| formula | space group | system | functional | remark | highest optical phonon frequency at Γ [1/cm] |
|---|---|---|---|---|---|
| Al2As2InP | #119 | [110] axis strained uniaxially by -1% | DFT (r2SCAN) | without LO-TO splitting | 408 |